Simulation summary

* delafossite AgScO2 [R-3m]: the Bethe-Salpeter equation (on r²SCAN's bands) binding energy of the lowest singlet exciton by the Bethe-Salpeter equation 0.332 eV, height of the first bright exciton above the lowest singlet 0.000 meV, total oscillator strength of the first bright exciton 9.85 per nm³, height of the lowest singlet exciton above the lowest triplet 77.7 meV
* CsSnVO4 [P3m1], gap: G0W0: the Bethe-Salpeter equation (on r²SCAN's bands) binding energy of the lowest singlet exciton by the Bethe-Salpeter equation 1.509 eV, height of the first bright exciton above the lowest singlet 35 meV, separation of the lowest singlet from the first that isn't dark 35 meV, total oscillator strength of the first bright exciton 0.25 per nm³, best-polarised oscillator strength of the first bright exciton 0.4 per nm³, height of the lowest singlet exciton above the lowest triplet 434.4 meV
* ZrCl3 (zirconium(III) chloride) [C2/m]: the Bethe-Salpeter equation (on r²SCAN's bands) binding energy of the lowest singlet exciton by the Bethe-Salpeter equation 1.278 eV, separation of the first bright exciton from the lowest singlet 776 meV, total oscillator strength of the first bright exciton 0.35 per nm³, best-polarised oscillator strength of the first bright exciton 1.1 per nm³, height of the lowest singlet exciton above the lowest triplet 472.1 meV
* Ba2PbO3 [Cm]: the Bethe-Salpeter equation (on r²SCAN's bands) binding energy of the lowest singlet exciton by the Bethe-Salpeter equation 0.563 eV, height of the first bright exciton above the lowest singlet 0.000 meV, total oscillator strength of the first bright exciton 1.77 per nm³, best-polarised oscillator strength of the first bright exciton 5.3 per nm³, height of the lowest singlet exciton above the lowest triplet 256.8 meV
* Ruddlesden-Popper Ba2ZrO4 [I4/mmm]: the Bethe-Salpeter equation (on r²SCAN's bands) binding energy of the lowest singlet exciton by the Bethe-Salpeter equation 0.472 eV, height of the first bright exciton above the lowest singlet 242 meV, total oscillator strength of the first bright exciton 0.91 per nm³, height of the lowest singlet exciton above the lowest triplet 6.7 meV
* Sr2(O2)(OH)2 [C2/m]: the Bethe-Salpeter equation (on r²SCAN's bands) binding energy of the lowest singlet exciton by the Bethe-Salpeter equation 2.324 eV, height of the first bright exciton above the lowest singlet 1728 meV, total oscillator strength of the first bright exciton 0.22 per nm³, best-polarised oscillator strength of the first bright exciton 0.7 per nm³, height of the lowest singlet exciton above the lowest triplet 1096.6 meV
* CsPaF6 [R-3], gap: G0W0: the Bethe-Salpeter equation (on r²SCAN's bands) binding energy of the lowest singlet exciton by the Bethe-Salpeter equation 3.704 eV, height of the first bright exciton above the lowest singlet 1394 meV, total oscillator strength of the first bright exciton 0.23 per nm³, best-polarised oscillator strength of the first bright exciton 0.7 per nm³, height of the lowest singlet exciton above the lowest triplet 324.8 meV
* Sr(PF6)F [P21/c], gap: G0W0: the Bethe-Salpeter equation (on r²SCAN's bands) binding energy of the lowest singlet exciton by the Bethe-Salpeter equation 1.491 eV, separation of the lowest singlet from the first that isn't dark 95 meV, height of the lowest singlet exciton above the lowest triplet 217.0 meV
* CsHgSO4 [C2/m]: the Bethe-Salpeter equation (on r²SCAN's bands) binding energy of the lowest singlet exciton by the Bethe-Salpeter equation 1.139 eV, height of the first bright exciton above the lowest singlet 0.000 meV, separation of the lowest singlet from the first that isn't dark 0.000 meV, total oscillator strength of the first bright exciton 0.65 per nm³, best-polarised oscillator strength of the first bright exciton 1.9 per nm³, height of the lowest singlet exciton above the lowest triplet 863.1 meV
* Sb2O3 (diantimony trioxide) [C2/m]: the Bethe-Salpeter equation (on r²SCAN's bands) binding energy of the lowest singlet exciton by the Bethe-Salpeter equation 0.342 eV, height of the first bright exciton above the lowest singlet 34 meV, separation of the lowest singlet from the first that isn't dark 34 meV
* Rb4O(CN2) [C2/m]: the Bethe-Salpeter equation (on r²SCAN's bands) binding energy of the lowest singlet exciton by the Bethe-Salpeter equation 0.825 eV, height of the first bright exciton above the lowest singlet 0.000 meV, separation of the lowest singlet from the first that isn't dark 0.000 meV, total oscillator strength of the first bright exciton 0.20 per nm³, best-polarised oscillator strength of the first bright exciton 0.6 per nm³, height of the lowest singlet exciton above the lowest triplet 104.2 meV
* NHF6 [I-42m]: the Bethe-Salpeter equation (on r²SCAN's bands) binding energy of the lowest singlet exciton by the Bethe-Salpeter equation 2.326 eV, height of the first bright exciton above the lowest singlet 0.000 meV, total oscillator strength of the first bright exciton 1.72 per nm³
* MgGeTeO6 [P312]: the Bethe-Salpeter equation (on r²SCAN's bands) binding energy of the lowest singlet exciton by the Bethe-Salpeter equation 0.536 eV, height of the first bright exciton above the lowest singlet 0.000 meV, height of the lowest singlet exciton above the lowest triplet 343.6 meV
* GaAlI2Cl2 [Fmm2]: the Bethe-Salpeter equation (on r²SCAN's bands) binding energy of the lowest singlet exciton by the Bethe-Salpeter equation 0.891 eV, height of the first bright exciton above the lowest singlet 0.000 meV, total oscillator strength of the first bright exciton 5.19 per nm³, best-polarised oscillator strength of the first bright exciton 15.6 per nm³, height of the lowest singlet exciton above the lowest triplet 641.8 meV
* CsAcO2 [P63/mmc], gap: G0W0: the Bethe-Salpeter equation (on r²SCAN's bands) binding energy of the lowest singlet exciton by the Bethe-Salpeter equation 0.451 eV
* HgHCO3 [C2/m]: the Bethe-Salpeter equation (on r²SCAN's bands) binding energy of the lowest singlet exciton by the Bethe-Salpeter equation 1.121 eV, separation of the lowest singlet from the first that isn't dark 0.000 meV, height of the lowest singlet exciton above the lowest triplet 664.6 meV
* ferroelectric lithium metatantalate, gap: G0W0: the Bethe-Salpeter equation (on r²SCAN's bands) binding energy of the lowest singlet exciton by the Bethe-Salpeter equation 0.712 eV, height of the first bright exciton above the lowest singlet 172 meV, separation of the lowest singlet from the first that isn't dark 0.000 meV, total oscillator strength of the first bright exciton 1.52 per nm³, best-polarised oscillator strength of the first bright exciton 2.3 per nm³, height of the lowest singlet exciton above the lowest triplet 173.7 meV
* Rb2CaSnF6 [Fm-3m]: the Bethe-Salpeter equation (on r²SCAN's bands) binding energy of the lowest singlet exciton by the Bethe-Salpeter equation 1.500 eV, height of the first bright exciton above the lowest singlet 0.000 meV, total oscillator strength of the first bright exciton 7.49 per nm³, best-polarised oscillator strength of the first bright exciton 7.5 per nm³, height of the lowest singlet exciton above the lowest triplet 1363.6 meV
* K2NaBAs2 [Immm]: the Bethe-Salpeter equation (on r²SCAN's bands) binding energy of the lowest singlet exciton by the Bethe-Salpeter equation 0.673 eV, height of the first bright exciton above the lowest singlet 439 meV, total oscillator strength of the first bright exciton 0.19 per nm³, height of the lowest singlet exciton above the lowest triplet 101.2 meV
* AgMgF5 [C2/c], gap: G0W0: the Bethe-Salpeter equation (on r²SCAN's bands) binding energy of the lowest singlet exciton by the Bethe-Salpeter equation 3.124 eV, height of the first bright exciton above the lowest singlet 2167 meV, separation of the lowest singlet from the first that isn't dark 1435 meV, total oscillator strength of the first bright exciton 0.27 per nm³, best-polarised oscillator strength of the first bright exciton 0.8 per nm³, height of the lowest singlet exciton above the lowest triplet 443.9 meV
* SO2 [Aea2], gap: G0W0: the Bethe-Salpeter equation (on r²SCAN's bands) binding energy of the lowest singlet exciton by the Bethe-Salpeter equation 3.408 eV, height of the first bright exciton above the lowest singlet 0.000 meV, separation of the lowest singlet from the first that isn't dark 0.000 meV, height of the lowest singlet exciton above the lowest triplet 1164.5 meV
* KLiBr2 [R-3m]: the Bethe-Salpeter equation (on r²SCAN's bands) binding energy of the lowest singlet exciton by the Bethe-Salpeter equation 0.708 eV, height of the first bright exciton above the lowest singlet 0.000 meV, separation of the lowest singlet from the first that isn't dark 0.000 meV, total oscillator strength of the first bright exciton 5.79 per nm³, best-polarised oscillator strength of the first bright exciton 8.7 per nm³, height of the lowest singlet exciton above the lowest triplet 134.6 meV
* LaAgO2 [R-3m], gap: HSE06: the Bethe-Salpeter equation (on r²SCAN's bands) binding energy of the lowest singlet exciton by the Bethe-Salpeter equation 0.561 eV, height of the first bright exciton above the lowest singlet 0.000 meV, separation of the lowest singlet from the first that isn't dark 0.000 meV, total oscillator strength of the first bright exciton 7.81 per nm³, best-polarised oscillator strength of the first bright exciton 11.7 per nm³
* SnGeF4 [Aem2]: the Bethe-Salpeter equation (on r²SCAN's bands) binding energy of the lowest singlet exciton by the Bethe-Salpeter equation 0.806 eV, height of the first bright exciton above the lowest singlet 28 meV, separation of the lowest singlet from the first that isn't dark 0.000 meV, total oscillator strength of the first bright exciton 5.16 per nm³, best-polarised oscillator strength of the first bright exciton 15.5 per nm³, height of the lowest singlet exciton above the lowest triplet 1262.5 meV
* TiOCl2 (titanium(IV) oxychloride) [Imm2]: the Bethe-Salpeter equation (on r²SCAN's bands) binding energy of the lowest singlet exciton by the Bethe-Salpeter equation 1.137 eV, height of the first bright exciton above the lowest singlet 887 meV, total oscillator strength of the first bright exciton 0.48 per nm³, best-polarised oscillator strength of the first bright exciton 1.4 per nm³, height of the lowest singlet exciton above the lowest triplet 74.2 meV
* CsSn2F5 [Fmm2]: the Bethe-Salpeter equation (on r²SCAN's bands) binding energy of the lowest singlet exciton by the Bethe-Salpeter equation 0.916 eV, height of the first bright exciton above the lowest singlet 0.000 meV, total oscillator strength of the first bright exciton 2.75 per nm³, best-polarised oscillator strength of the first bright exciton 8.3 per nm³, height of the lowest singlet exciton above the lowest triplet 1058.6 meV
* BaSnF4 [P4/nmm]: the Bethe-Salpeter equation (on r²SCAN's bands) binding energy of the lowest singlet exciton by the Bethe-Salpeter equation 0.939 eV, height of the first bright exciton above the lowest singlet 0.000 meV, total oscillator strength of the first bright exciton 6.46 per nm³, best-polarised oscillator strength of the first bright exciton 9.7 per nm³, height of the lowest singlet exciton above the lowest triplet 595.0 meV
* RbAuS [Cmcm]: the Bethe-Salpeter equation (on r²SCAN's bands) binding energy of the lowest singlet exciton by the Bethe-Salpeter equation 0.490 eV, height of the first bright exciton above the lowest singlet 350 meV, height of the lowest singlet exciton above the lowest triplet 26.0 meV
* CaV2O6 (calcium metavanadate) [C2/m], gap: G0W0: the Bethe-Salpeter equation (on r²SCAN's bands) binding energy of the lowest singlet exciton by the Bethe-Salpeter equation 1.794 eV, height of the first bright exciton above the lowest singlet 0.000 meV, separation of the lowest singlet from the first that isn't dark 0.000 meV, total oscillator strength of the first bright exciton 0.16 per nm³, best-polarised oscillator strength of the first bright exciton 0.5 per nm³, height of the lowest singlet exciton above the lowest triplet 159.9 meV
* t-sodium tetrathioantimonate, gap: HSE06: the Bethe-Salpeter equation (on r²SCAN's bands) binding energy of the lowest singlet exciton by the Bethe-Salpeter equation 0.595 eV, height of the lowest singlet exciton above the lowest triplet 276.1 meV
* β-InCl [Cmcm], gap: G0W0: the Bethe-Salpeter equation (on r²SCAN's bands) binding energy of the lowest singlet exciton by the Bethe-Salpeter equation 0.398 eV, separation of the first bright exciton from the lowest singlet 151 meV, total oscillator strength of the first bright exciton 0.29 per nm³, best-polarised oscillator strength of the first bright exciton 0.9 per nm³, height of the lowest singlet exciton above the lowest triplet 314.5 meV
* S2O5 [P-1], gap: G0W0: the Bethe-Salpeter equation (on r²SCAN's bands) binding energy of the lowest singlet exciton by the Bethe-Salpeter equation 2.764 eV, height of the first bright exciton above the lowest singlet 7 meV, total oscillator strength of the first bright exciton 1.59 per nm³, best-polarised oscillator strength of the first bright exciton 4.8 per nm³, height of the lowest singlet exciton above the lowest triplet 1096.1 meV